Calculated properties

We ran hybrid DFT (HSE06) on BI3 [P63/m] and found that its computed bandgap is 3.5 eV. When MgSnSb2 [I-42d] is calculated with DD-RSH-CAM with spin-orbit coupling, the computed bandgap is 0.9 eV. We ran hybrid DFT (HSE06) on CaSiO$_{3}$ [#74] and found that its computed bandgap is 6.0 eV. When Mg2TiIn4 [I4/mmm] is calculated with DFT (r2SCAN), the computed bandgap is 0.0 eV.